Simulation summary

monoclinic FrAgSnCl$_{2}$F$_{4}$ [C2] / HSE06 hybrid DFT / mean electron effective mass 0.58 m_e
monoclinic MgRh$_{6}$Pt [C2/m], at a pressure of 7.5 GPa / DFT (PBEsol) / density of states within about 0.2 eV of the Fermi level 1.116 states/eV per atom
Cu2CoSn [F-43m] / SCAN (remark: doubtful: it includes the strain energy of another functional's geometry) / formation energy 0.16 eV/atom
tetragonal Mo$_{2}$FeGaN [P4/mmm] / PBEsol+SOC / net magnetic moment 0.28 μB/atom